Computed values

crystal, symmetry, theory, result
Hf3ZrPt4Al2Bi2, C2, r2SCAN, mass density 12.30 g/cm^3; average distance from each atom to its closest neighbor 2.664 Å; a-axis length 8.957 Å; b-axis lattice constant 12.64 Å; lattice parameter c 6.330 Å; lattice angle β of the conventional cell 134.9 deg
Au8Ag2InGa, C2/m, r2SCAN, mass density 15.49 g/cm^3; average distance from each atom to its closest neighbor 2.825 Å; a-axis length 8.369 Å; b-axis lattice constant 8.569 Å; lattice parameter c 6.261 Å; lattice angle β of the conventional cell 109.4 deg
NbCrC2, P4/mmm, PBEsol, mass density 7.051 g/cm^3; average distance from each atom to its closest neighbor 2.137 Å; average distance d_avg from Nb to the 6 nearest atoms 2.151 Å; average distance d_avg from Cr to the 6 nearest atoms 2.151 Å
Ti2TaNbTe2, P4mm, r²SCAN+D3(BJ), mass density 8.259 g/cm^3; average distance from each atom to its closest neighbor 2.824 Å; average distance d_avg from Nb to the 14 nearest atoms 3.066 Å; average distance d_avg from Ta to the 14 nearest atoms 3.069 Å